MgCdGe2P4 (I-4)
functional: PET-OMat-S (machine-learned potential)
bulk modulus: 63 GPa